Computed values

According to DFT (r2SCAN), the perfect basal screw dislocation in AlN (P63mc) (Burgers vector 1/3⟨11-20⟩, line along ⟨11-20⟩, core structure: shuffle set, in the middle of a six-membered ring, dipole array with cores 15 Å apart) (remark: the same calculation in HSE06 missed its lab check) has a HOMO position above bulk E_v, bulk bandgap 4.91 eV of 0.28 eV and a lowest unoccupied state above the bulk valence band maximum, for a bulk band gap of 4.91 eV of 4.60 eV.